Simulation summary

Formula & Method & Remark & Calculated optical band gap E$_{g}$ from the Tauc plot [eV] & n (λ = 633 nm) \\
\hline
melt-quenched amorphous Zr$_{0.67}$Al$_{0.33}$O$_{0.75}$N$_{0.72}$ & r²SCAN with HSE06's shift & a learned potential made the glass & 3.30 & 2.407 \\